Simulation summary

Within MS-B86bl, tetragonal MgGeBi2 (P4/mmm, #123) (same cell size and shape as MgSnBi2) (remark: doubtful) is found to have a density of states within about 0.2 eV of the Fermi energy of 0.513 states/eV per atom and an average Fermi velocity of 8.947 10⁵ m/s.

Within HSE12s, fluorite-type tin dioxide (remark: doubtful: it includes the strain energy of another functional's geometry) is found to have a relative energy E_rel (reference: Fd-3m structure) of 54.53 meV/atom.

tetragonal ZrCrPt6 (P4/mmm, #123) (same cell size and shape as VCrPt6) was studied in BEEF-vdW, where its calculated electronic band gap equals 0.0 eV.

In3Ga3P2As4 (P3m1) was studied in r2SCAN, where its hole effective mass (harmonic mean over directions) equals 0.136 m_0.

cubic copper(I) phosphide (Cu3P) (Pm-3m, #221) was studied in evGW0@PBEsol, where its calculated electronic band gap equals 1.0 eV.

Within SCAN, orthorhombic In3Al2N4As (Imm2, #44) is found to have a density of states within about 0.2 eV of the Fermi energy of 0.080 states/eV per atom.

Ni3Li (Pmm2) was studied in PBEsol, where its magnetocrystalline anisotropy energy E_MCA (positive favors an easy axis) equals -0.002 meV/atom, its volumetric magnetocrystalline anisotropy K_mc (positive for easy axis, negative for easy plane) equals -0.032 MJ/m³, its orbital moment of the most magnetic element equals 0.035 μB, its Poisson's ratio (Hill) equals 0.313, its aggregate compressional wave velocity V_P equals 5.685 km s⁻¹ and its shear sound speed (polycrystalline) equals 2.964 km s⁻¹.

Within BLYP, YAgAl (P-6m2) is found to have a density of states within about 0.2 eV of the Fermi energy of 0.528 states/eV per atom.

tetragonal Y4Hf3 (I4/mmm, #139) was studied in LDA, where its average volume per atom equals 25 Å3/atom.

Within HSE06, rhombohedral Rb5CuBiP (R3m, #160) is found to have an average volume per atom of 38 Å3/atom.

Within PBEsol, orthorhombic KInS (Cmcm, #63) is found to have an average volume per atom of 28 Å3/atom.

Within HSE06, Au5Ag4Sb (P3m1) is found to have a calculated electronic band gap of 0.0 eV.

Within PET-MAD-S 1.6 (machine-learned potential), Al4GaN4As (I-4m2) (+1.5% uniaxial strain along [001]) is found to have an average volume per atom of 13 Å3/atom.

orthorhombic PdAg2CuSn2 (Immm, #71) was studied in PBEsol, where its ρ equals 9.496 g/cm^3, its mean NN distance equals 2.719 angstrom, its unit-cell parameter a equals 3.910 angstrom, its b-axis lattice constant equals 4.254 angstrom, its length of lattice vector c equals 13.10 angstrom and its average of the 12 shortest interatomic distances from the Pd site equals 2.818 angstrom.

Within r2SCAN, monoclinic LaMnRuP2 (C2, #5) is found to have a density of states within about 0.4 eV of the Fermi energy of 0.629 states/eV per atom and a ΔE relative to the I-4m2 configuration of -19.80 meV/atom.

Within LDA, Y5Sc3As2P6 (R-3m) (remark: doubtful: it includes the strain energy of another functional's geometry) is found to have an enthalpy of formation of -1.6 eV per atom.

rhombohedral CdZn6Se7 (R3m, #160) ((0001)-plane biaxial strain: +1.5%) was studied in DD-RSH-CAM, where its calculated electronic band gap equals 2.2 eV.

cubic CeNi2In (Fm-3m, #225) was studied in AM05, where its density of states within about 0.2 eV of the Fermi energy equals 1.372 states/eV per atom and its average Fermi velocity equals 2.658 10⁵ m/s.

Be3HgS4 (P-43m) was studied in PBE0, where its bulk modulus equals 87 GPa.

Within PBEsol+DMFT, orthorhombic dimolybdenum carbide (Mo2C) (Pbcn, #60) is found to have a max. long-lived d moment (PM state) of 0.065 μB, a highest instantaneous on-site magnetic moment of the d electrons of 1.747 μB and a mass enhancement m*/m of 1.109.

Within r2SCAN, Co7Ni2Cu (P3m1) (-3.6% uniaxial strain along [0001]) is found to have a net spin moment of 1.4 Bohr magnetons per atom.

Within r2SCAN, BeHgZn2Se4 (R3m) (+3% uniaxial strain along [0001]) is found to have a mean ε_trans of -0.834 %.

trigonal GeSi8C3 (P3m1, #156) was studied in mBEEF, where its density of states within about 0.4 eV of the Fermi energy equals 0.136 states/eV per atom.

HgSc4As4Se (R3m) was studied in PBEsol (remark: doubtful), where its m_e* equals 2.33 m_0.

tetragonal BaMgAg5P2 (P4/mmm, #123) was studied in MACE-MPA-0 (machine-learned potential), where its lowest ω_opt(Γ) (< 0 if imaginary) equals 60.22 cm^-1.

Within PET-MAD-S 1.6+D3(BJ) (machine-learned potential), Cd2Hg4S3Se3 (P3m1) is found to have an elastic constant C44 of 11.41 GPa, a Poisson's ratio (Hill) of 0.383, an aggregate compressional wave velocity V_P of 3.203 km s⁻¹, a shear sound speed (polycrystalline) of 1.397 km s⁻¹ and an elastic Debye temperature θ_D of 156.2 K.

Within HSE06, cubic Ba4As2S (Fd-3m, #227) is found to have an enthalpy of formation of -1.5 eV per atom.

hexagonal LiICl2 (P63/mmc, #194) (at 0.5 gigapascals) was studied in HSE06, where its unit-cell parameter a equals 4.037 angstrom, its length of lattice vector c equals 15.19 angstrom, its ρ equals 3.170 g/cm^3, its mean NN distance equals 2.571 angstrom, its d_min(Li–first shell) equals 2.646 angstrom and its distance from Li to its farthest first-shell neighbor equals 2.646 angstrom.

Within PBEsol, orthorhombic LaNiGaSi (Cmcm, #63) is found to have a lowest ω_opt(Γ) (< 0 if imaginary) of 80.43 cm^-1.

Within PBEsol, SrRuCoO6 (P312) is found to have a largest local spin magnetic moment μ_spin of 0.626 μB.

rhombohedral Ta2Al3Ti2 (R-3m, #166) was studied in PBEsol+DMFT, where its max. long-lived d moment (PM state) equals 0.168 μB, its highest instantaneous on-site magnetic moment of the d electrons equals 1.646 μB and its mass enhancement m*/m equals 1.087.

monoclinic Hf2Te (C2/m, #12) ((001)-plane biaxial strain: +2%) was studied in HSEsol, where its calculated electronic band gap equals 0.0 eV.